According to DFT-r2SCAN, interstitial oxygen in amorphous indium zinc oxide (In:Zn = 5:1) (Fermi energy at the conduction band edge, ½O₂ reference, site relaxing to an O–O peroxide dimer in the 0 charge state, with Zn at 1.95 Å and In at 2.36 Å on one end, Zn at 2.12 Å and In at 2.15 Å on the other) (remark: a learned potential made the glass; not checked against measurements, and a related check on crystals missed; a single hole may be bound too weakly; one site in one model) has a formation energy (charge -1) of 0.26 eV.